Within PBEsol, the (001) face of YCo₂In (space group Pmma) (film 7.1 angstroms in thickness) is found to have a net magnetic moment of 0.55 μB per atom. Within HSE06, a (110) film of Pt4Pd5Zn4 (about 14 Å thick (on the ordered crystal's own axes), with Ir for the outermost Pt) is found to have a net magnetic moment of 0.11 μB per atom.